First-principles data

[TM] MoNbS₈TaZr (Pmm2) (remark: doubtful: it includes the strain energy of another functional's geometry): formation enthalpy = -1.15 eV/atom